- Al2NP [P-4m2]: PBE lowest optical phonon frequency at Γ (imaginary shown as negative) 211.3 1/cm